Computed values

When PtFe in R-3m (-3% biaxial strain in the (0001) plane, other dimensions held) is calculated with r2SCAN (remark: not the ground state; doubtful: it includes the strain energy of another functional's geometry), the ΔE vs. the undeformed cell is 114.5 meV atom⁻¹. When a sheet of ZrPtSe3Te (+1% biaxial strain in its plane) is calculated with PBEsol, the ΔE vs. the undeformed cell is 1.396 meV atom⁻¹ and the mean in-plane stress (σ$_{xx}$ + σ$_{yy}$)/2 (negative in compression) is 0.705 N/m.